Calculated properties

boron at the coincidence-lattice interface between the (0001) face of Ru and the (001) face of TiN, one solute atom per 1.01 nm², matched at 16:11 surface cells, rotated by 4.3°, TiN strained by 3.1% and -0.2%; r2SCAN (remark: not checked against measurements; an idealized interface, with no sites tried inside the TiN); free-surface segregation energy from an interstitial site in bulk Ru (negative if bound) (solute on the Ru fracture surface): -1.22 eV